Calculated properties

aqueous conversion of [Zr(C2H5NO2)(OH)2(H2O)4]²⁺ (distorted dodecahedral, singlet, ligand bound by 2 carboxyl O, protonated at amine N) to [Zr(C2H5NO2)(OH)2(H2O)5]²⁺ (dodecahedral, singlet, ligand bound by 1 carboxyl O, protonated at amine N), balanced by liquid water; ligand, in any protonation state: glycinate by r²SCAN-D4/SMD//B3LYP-D4 with no outer waters (remark: not checked against measurements) -> Gibbs energy change under standard-state conditions at 25 °C 14.7 kJ mol⁻¹
aqueous conversion of [WO(C3H4O3)(OH)2(H2O)] (octahedral, singlet, ligand bound by 1 alcohol O and 1 carboxyl O) to [WO2(C3H5O3)(OH)(H2O)] (octahedral, singlet, ligand bound by 1 alcohol OH and 1 carboxyl O, protonated at coordinated alcohol O), balanced by liquid water; ligand, in any protonation state: L-lactate by ωB97M-V/SMD//B3LYP-D4 with 12 explicit outer waters and a learned potential's vibrations (remark: not checked against measurements; unsure by about 10 kJ/mol) -> Gibbs energy change under standard-state conditions at 25 °C 2.0 kJ mol⁻¹
the aqueous conversion of [HfF(OH)3(H2O)2] (distorted octahedral, singlet) to [HfF(OH)3(H2O)] (trigonal bipyramidal, singlet), balanced by liquid water by LC-ωPBE-D3(BJ)/SMD//B3LYP-D4 with no outer waters (remark: not checked against measurements) -> Gibbs energy change under standard-state conditions at 25 °C 14.1 kJ mol⁻¹
the aqueous conversion of [Mn(OH)4(H2O)2]⁻ (octahedral, quintet) to [Mn(OH)4]⁻ (square planar, quintet), balanced by liquid water by LC-ωPBE-D3(BJ)/SMD//B3LYP-D4 with no outer waters (remark: not checked against measurements; a structure keeps a stray imaginary mode) -> Gibbs energy change under standard-state conditions at 25 °C -13.0 kJ mol⁻¹